Calculated properties

Task: estimate the r2SCAN+rVV10 result for the reaction O-H* + ZnCl2 → O-ZnCl* + HCl (first ligand exchange) on hydroxylated rutile-SnO2(110) carrying 4.7 terminal OH nm⁻² and 4.7 bridging OH nm⁻² (in-plane supercell area 1.29 nm²) (remark: sensitive to the slab's thickness).
Answer: length of the new Zn-O bond in the product 1.91 Å